Calculated properties

According to r²SCAN+rVV10, rhombohedral PbSr4Te5 (space group R-3m) has a mean atomic volume of 37 Å³ per atom.
At the r2SCAN level, orthorhombic Be4Hf3LuGe4 (space group Fmm2) shows a density ρ of 9.51 g/cm3, an E_hull (compound itself excluded from the hull) of 3 meV per atom, a cohesive energy of 5.12 eV atom⁻¹ and a Fermi-level density of states of 0.22 per eV per atom.
At the r2SCAN level, tetragonal MoNbN (space group I41md) shows a mean atomic volume of 13 Å³ per atom.
At the r²SCAN, for the best-conducting or the mean polarisation level, hexagonal Al3Hf2C4 (space group P63/mmc) shows a ħω at interband Im ε = 1 (best-conducting or mean polarization) of 1.66 eV and an energy of the first plasmon for the polarisation of highest conductivity or averaged over polarisations of 1.44 eV.
At the r²SCAN+rVV10 level, monoclinic RuN3Cl2 (space group C2/m) shows a density ρ of 3.06 g/cm3, an E_hull (compound itself excluded from the hull) of -72 meV per atom and a cohesive energy of 4.41 eV atom⁻¹.
At the Boltzmann equation in PET-OMat, on a structure that the potential relaxed and DFT didn't level, orthorhombic PtNiCdO4 (space group Imma) (temperature: 300, grain: 50) shows a mean LTC in 50 nm grains at 300 K from Boltzmann transport calculations using a machine-learned force field of 5.58 W m⁻¹ K⁻¹.
At the r²SCAN+rVV10 level, trigonal VBe4S5 (space group P3m1) (temperature: 300, grain: 20) shows a Γ_4ph/Γ_total of heat-carrying phonons at 300 K (r2SCAN, BTE) of 10.3 % and a phonon MFP at 50% of cumulative κL at 300 K from the Boltzmann transport equation with r2SCAN of 27.9 nm.
At the Boltzmann equation in PET-MAD, on a structure that the potential relaxed and DFT didn't level, hexagonal BaRbSb (space group P-62m) (temperature: 300) shows a direction-averaged lattice thermal conductivity at 300 K from the phonon BTE with a machine-learning interatomic potential of 0.80 W m⁻¹ K⁻¹, a highest principal lattice thermal conductivity at 300 K from the Peierls–Boltzmann equation with a machine-learned force field of 0.81 W m⁻¹ K⁻¹, a lowest principal lattice thermal conductivity (LTC) at 300 K from a phonon BTE calculation with a machine learning potential (MLP) of 0.80 W m⁻¹ K⁻¹, a κL,max/κL,min at 300 K (MLIP, BTE) of 1.01, an average lattice thermal conductivity without isotope scattering at 300 K from the Boltzmann transport equation with a machine-learned interatomic potential of 0.81 W m⁻¹ K⁻¹ and a mode-averaged relative phonon linewidth ⟨Γ/ω⟩ (MLFF + BTE, 300 K) of 2.60 %.